Relaxed structures from a DFT study of F on O's site next to Zn on Al's site in Al2O3 (R-3c)

They can include metastable forms, forms that only their symmetry keeps from distorting, and reference structures, such as a clean host or a free molecule. Many lattices were held, and may come from another functional. Learned potentials proposed many of the starting structures, and made any amorphous part.

A supercell with the defect (75 Al, 1 F, 113 O and 1 Zn atoms, charge -1, net moment 1 μB), relaxed in HSE06:
190
Lattice="4.7596 10.9917 -4.3321 7.1393 -9.6178 -4.3321 -11.8989 -1.374 -4.3321" pbc="T T T"
Al -0.002 0.01 -11.065
Al 2.39 1.382 -10.699
Al 0.013 -2.734 -10.594
Al -2.387 1.378 -10.584
O -3.105 -5.284 -9.774
O -3.108 -2.816 -9.757
O -0.91 -4.099 -9.748
O 1.662 -2.851 -9.748
O -0.729 -1.257 -9.747
O 4.046 -1.28 -9.721
O -3.308 0.006 -9.747
O 1.451 0.011 -9.744
O 6.22 -0.005 -9.746
O -0.754 1.265 -9.721
O 4.035 1.25 -9.733
O -3.116 2.862 -9.744
O 1.654 2.868 -9.73
O -0.932 4.123 -9.731
O -3.107 5.38 -9.747
F -3.059 -7.642 -9.372
Al -4.746 -5.487 -8.895
Al 0.019 -5.484 -8.901
Al -2.374 -1.357 -8.906
Al 2.382 -1.355 -8.917
Al 7.135 -1.372 -8.906
Al -4.759 2.742 -8.902
Al 0.009 2.746 -8.909
Al 4.746 2.742 -8.915
Al -2.39 6.873 -8.901
Al -4.797 -8.248 -8.36
Al -2.376 -4.106 -8.429
Al 2.39 -4.113 -8.425
Al -4.755 0.001 -8.431
Al 0.008 0.006 -8.43
Al 4.756 0.002 -8.43
Al 9.516 0.004 -8.431
Al -2.376 4.121 -8.419
Al 2.378 4.117 -8.423
Al -4.756 8.274 -8.414
O -6.444 -8.35 -7.57
O 0.736 -6.748 -7.582
O -6.23 -5.486 -7.578
O -1.461 -5.483 -7.583
O 3.31 -5.492 -7.58
O -4.03 -4.218 -7.584
O 0.735 -4.228 -7.584
O 5.499 -4.239 -7.57
O -6.41 -2.635 -7.582
O -1.651 -2.631 -7.585
O 3.115 -2.637 -7.576
O 7.866 -2.622 -7.588
O -3.835 -1.37 -7.582
O 0.924 -1.374 -7.586
O 5.682 -1.373 -7.577
O 10.444 -1.359 -7.589
O -6.395 -0.113 -7.607
O -1.65 -0.112 -7.583
O 3.111 -0.115 -7.576
O 7.865 -0.107 -7.586
O -4.021 1.488 -7.589
O 0.728 1.487 -7.572
O 5.487 1.484 -7.577
O 10.234 1.486 -7.576
O 3.301 2.746 -7.569
O 8.05 2.747 -7.584
O -6.204 2.754 -7.592
O -1.457 2.752 -7.573
O -4.025 4.015 -7.579
O 0.728 4.012 -7.571
O 5.487 4.006 -7.578
O -6.409 5.606 -7.577
O -1.65 5.604 -7.576
O 3.101 5.607 -7.57
O -3.833 6.866 -7.581
O 0.918 6.869 -7.578
O -6.418 8.127 -7.575
O -1.644 8.126 -7.575
O -3.909 -9.579 -7.515
O -1.577 -8.305 -7.467
O -4.08 -6.726 -7.514
O -4.02 9.673 -7.52
Al -7.147 -6.86 -6.729
Al -2.38 -6.866 -6.725
Al 2.379 -6.869 -6.745
Al -4.759 -2.744 -6.738
Al 0.001 -2.746 -6.747
Al 4.763 -2.747 -6.736
Al 9.516 -2.687 -6.739
Al -7.101 1.372 -6.728
Al -2.377 1.373 -6.742
Al 2.38 1.367 -6.736
Al 7.134 1.374 -6.742
Al -4.755 5.503 -6.741
Al -0.002 5.496 -6.736
Al 4.755 5.491 -6.745
Al -2.391 9.616 -6.737
Al 2.369 -9.62 -6.263
Al -0.001 -5.5 -6.258
Al -7.133 -1.376 -6.253
Al -2.385 -1.375 -6.263
Al 2.384 -1.379 -6.265
Al 7.134 -1.366 -6.258
Al -0.002 2.744 -6.26
Al 4.759 2.745 -6.261
Al -4.745 2.761 -6.254
Al -9.43 2.888 -6.316
Al 7.138 6.847 -6.259
Al -2.378 6.873 -6.256
Al 2.381 6.868 -6.258
Al -4.765 -5.494 -6.243
Al 4.767 -5.499 -6.248
O 4.015 -9.736 -5.414
O 1.647 -8.13 -5.416
O 6.38 -8.147 -5.416
O 3.834 -6.868 -5.415
O -0.914 -6.839 -5.375
O -3.111 -5.596 -5.403
O 1.655 -5.606 -5.418
O 6.433 -5.626 -5.4
O -5.492 -4.01 -5.411
O -0.731 -4.011 -5.419
O 4.036 -4.014 -5.415
O -8.059 -2.751 -5.417
O -3.3 -2.75 -5.417
O 1.459 -2.757 -5.429
O 6.218 -2.747 -5.414
O -5.475 -1.493 -5.419
O -0.735 -1.494 -5.433
O 4.032 -1.486 -5.41
O -7.727 0.142 -5.446
O -3.11 0.11 -5.419
O 1.657 0.104 -5.427
O 6.408 0.112 -5.421
O -5.633 1.399 -5.416
O -0.927 1.365 -5.423
O 3.834 1.377 -5.406
O -3.098 2.64 -5.416
O 1.648 2.633 -5.408
O 6.411 2.636 -5.42
O -7.81 2.681 -5.446
O -0.722 4.229 -5.403
O 4.029 4.233 -5.415
O -5.47 4.251 -5.415
O -3.291 5.498 -5.41
O 1.459 5.494 -5.411
O 6.215 5.479 -5.421
O -0.727 6.752 -5.41
O 4.034 6.758 -5.42
O 1.643 8.348 -5.419
O 6.415 8.281 -5.414
O 3.811 9.6 -5.425
Zn -9.603 0.009 -4.895
Al 4.737 -8.253 -4.57
Al -2.383 -4.123 -4.571
Al 2.379 -4.124 -4.576
Al -4.769 0.007 -4.577
Al 0.001 -0.023 -4.593
Al 4.76 0.005 -4.567
Al -2.378 4.123 -4.571
Al 2.381 4.116 -4.591
Al 4.773 8.248 -4.582
Al 2.369 -6.871 -4.095
Al -0.007 -2.766 -4.105
Al -4.762 -2.748 -4.091
Al 4.758 -2.745 -4.09
Al -7.175 1.361 -4.077
Al -2.385 1.362 -4.1
Al 2.378 1.375 -4.075
Al 0.007 5.499 -4.086
Al 4.775 5.505 -4.103
O 0.917 -4.138 -3.264
O -1.657 -2.868 -3.256
O 3.105 -2.87 -3.258
O -4.031 -1.266 -3.252
O 0.712 -1.296 -3.29
O -1.473 -0.014 -3.255
O 0.698 1.225 -3.301
O -1.658 2.855 -3.255
O 3.117 5.433 -3.27
O 3.104 -5.388 -3.249
O -6.203 -0.003 -3.246
O 3.295 0 -3.237
O -4.024 1.263 -3.245
O 3.118 2.885 -3.238
O 0.94 4.127 -3.23
Al -2.391 -1.384 -2.41
Al 2.354 -1.409 -2.408
Al -0.025 2.711 -2.447
Al -0.023 -0.022 -1.936
O 1.565 -0.316 -1.125
